DFT results

Within r2SCAN+D3(BJ), the (110) surface of Mg3Sc4Cu (P4/mmm) (4.6 Å film) is found to have a work function of 3.5 eV.

Ta$_{Zr}$ in Zr$_2$Ni$_2$GeSb (#43) (1 of 8 replaced) was studied in AM05, where its density of states within about 0.4 eV of the Fermi level equals 0.475 states/eV per atom.